Computed values

| Formula | Functional | Remark | Result |
|---|---|---|---|
| W–Pd–Co amorphous alloy (70 at.% W, 18 at.% Pd and 12 at.% Co) | r²SCAN | a learned potential made the glass; some cells are partly ordered | constant-volume specific heat (harmonic approximation, 500 K) 0.158 J/(g K); constant-volume specific heat (harmonic approximation, 600 K) 0.159 J/(g K) |
| a-GeNbTaHfOx (Ge:Nb:Ta:Hf = 30:26:24:20) | r2SCAN+rVV10 | a learned potential made the glass | constant-volume specific heat (harmonic approximation, 100 K) 0.157 J/(g K); constant-volume specific heat (harmonic approximation, 150 K) 0.232 J/(g K); constant-volume specific heat (harmonic approximation, 200 K) 0.290 J/(g K); constant-volume specific heat (harmonic approximation, 250 K) 0.334 J/(g K); constant-volume specific heat (harmonic approximation, 300 K) 0.367 J/(g K); constant-volume specific heat (harmonic approximation, 400 K) 0.413 J/(g K) |
| a-TiLaHfOx (Ti:La:Hf = 37:36:27) | r2SCAN+rVV10 | a learned potential made the glass | constant-volume specific heat (harmonic approximation, 100 K) 0.161 J/(g K); constant-volume specific heat (harmonic approximation, 150 K) 0.240 J/(g K); constant-volume specific heat (harmonic approximation, 200 K) 0.300 J/(g K); constant-volume specific heat (harmonic approximation, 250 K) 0.343 J/(g K); constant-volume specific heat (harmonic approximation, 300 K) 0.375 J/(g K); constant-volume specific heat (harmonic approximation, 400 K) 0.414 J/(g K) |
| Co–Fe–B amorphous alloy (47 at.% Co, 34 at.% Fe and 19 at.% B) | r²SCAN | a learned potential made the glass | constant-volume specific heat (harmonic approximation, 500 K) 0.484 J/(g K); constant-volume specific heat (harmonic approximation, 600 K) 0.492 J/(g K) |
| amorphous Si41Mg31Al28 oxide | r2SCAN+rVV10 | a learned potential made the glass | constant-volume specific heat (harmonic approximation, 500 K) 1.01 J/(g K); constant-volume specific heat (harmonic approximation, 600 K) 1.07 J/(g K) |
| amorphous B37Si37Al26 oxide | r2SCAN+rVV10 | a learned potential made the glass | constant-volume specific heat (harmonic approximation, 500 K) 1.06 J/(g K); constant-volume specific heat (harmonic approximation, 600 K) 1.13 J/(g K) |
| amorphous Zn79In13Mg8 oxide | r2SCAN+rVV10 | a learned potential made the glass | constant-volume specific heat (harmonic approximation, 500 K) 0.552 J/(g K); constant-volume specific heat (harmonic approximation, 600 K) 0.566 J/(g K) |
| Ti–Zr–Al amorphous alloy (56 at.% Ti, 32 at.% Zr and 12 at.% Al) | r²SCAN | a learned potential made the glass; some cells are partly ordered | constant-volume specific heat (harmonic approximation, 500 K) 0.411 J/(g K); constant-volume specific heat (harmonic approximation, 600 K) 0.414 J/(g K) |
| a-SiKPOx (Si:K:P = 50:30:20) | r2SCAN+rVV10 | a learned potential made the glass | constant-volume specific heat (harmonic approximation, 100 K) 0.328 J/(g K); constant-volume specific heat (harmonic approximation, 150 K) 0.460 J/(g K); constant-volume specific heat (harmonic approximation, 200 K) 0.567 J/(g K); constant-volume specific heat (harmonic approximation, 250 K) 0.655 J/(g K); constant-volume specific heat (harmonic approximation, 300 K) 0.728 J/(g K); constant-volume specific heat (harmonic approximation, 400 K) 0.839 J/(g K) |
| a-P–Te–Se (14 at.% P, 39 at.% Te and 47 at.% Se) | r2SCAN+rVV10 | a learned potential made the glass | constant-volume specific heat (harmonic approximation, 500 K) 0.268 J/(g K); constant-volume specific heat (harmonic approximation, 600 K) 0.270 J/(g K) |
| a-Si-Zr-Hf-Al-O-N (cation ratio Si:Zr:Hf:Al = 30:27:24:19, N/(N+O) = 0.31) | r2SCAN+rVV10 | a learned potential made the glass | constant-volume specific heat (harmonic approximation, 500 K) 0.524 J/(g K); constant-volume specific heat (harmonic approximation, 600 K) 0.549 J/(g K) |
| amorphous Ta65Al35 oxide | r2SCAN+rVV10 | a learned potential made the glass | constant-volume specific heat (harmonic approximation, 100 K) 0.140 J/(g K); constant-volume specific heat (harmonic approximation, 150 K) 0.211 J/(g K); constant-volume specific heat (harmonic approximation, 200 K) 0.268 J/(g K); constant-volume specific heat (harmonic approximation, 250 K) 0.312 J/(g K); constant-volume specific heat (harmonic approximation, 300 K) 0.346 J/(g K); constant-volume specific heat (harmonic approximation, 400 K) 0.392 J/(g K) |
| amorphous Ge14Se86 | r2SCAN+rVV10 | a learned potential made the glass | constant-volume specific heat (harmonic approximation, 100 K) 0.223 J/(g K); constant-volume specific heat (harmonic approximation, 150 K) 0.265 J/(g K); constant-volume specific heat (harmonic approximation, 200 K) 0.285 J/(g K); constant-volume specific heat (harmonic approximation, 250 K) 0.296 J/(g K); constant-volume specific heat (harmonic approximation, 300 K) 0.303 J/(g K); constant-volume specific heat (harmonic approximation, 400 K) 0.310 J/(g K) |
| a-Si-Zr-O-N (cation ratio Si:Zr = 90:10, N/(N+O) = 0.2) | r2SCAN+rVV10 | a learned potential made the glass | constant-volume specific heat (harmonic approximation, 500 K) 0.881 J/(g K); constant-volume specific heat (harmonic approximation, 600 K) 0.939 J/(g K) |
| amorphous hafnium lanthanum silicon oxide (La/(Hf+La+Si) = 0.18, Si/(Hf+La+Si) = 0.05) | r2SCAN+rVV10 | a learned potential made the glass | constant-volume specific heat (harmonic approximation, 100 K) 0.125 J/(g K); constant-volume specific heat (harmonic approximation, 150 K) 0.183 J/(g K); constant-volume specific heat (harmonic approximation, 200 K) 0.228 J/(g K); constant-volume specific heat (harmonic approximation, 250 K) 0.261 J/(g K); constant-volume specific heat (harmonic approximation, 300 K) 0.286 J/(g K); constant-volume specific heat (harmonic approximation, 400 K) 0.317 J/(g K) |
| Co–Nb–B amorphous alloy (71 at.% Co, 13 at.% Nb and 16 at.% B) | r²SCAN | a learned potential made the glass | constant-volume specific heat (harmonic approximation, 500 K) 0.426 J/(g K); constant-volume specific heat (harmonic approximation, 600 K) 0.432 J/(g K) |